First-principles data

a-InGaZnO₄, O vacancy (charge +1; the missing O was bonded to 1 In, 1 Ga and 2 Zn; nearest metals Ga at 1.8 Å, Zn at 2.1 Å, Zn at 2.1 Å, In at 2.7 Å and In at 3.2 Å) by HSE06 on r²SCAN geometries (remark: not checked against measurements; a learned potential made the glass; this form is never the stable one in HSE06) => rms EPR linewidth ΔB_rms (whole pattern, In, Ga and H hyperfine structure) 50.2 mT, standard deviation σ of the entire In, Ga and H hyperfine pattern in ESR after removing the nucleus with the largest contribution 8.1 mT, spin participation number divided by the number of atoms in the cell (N ≈ 170) 0.046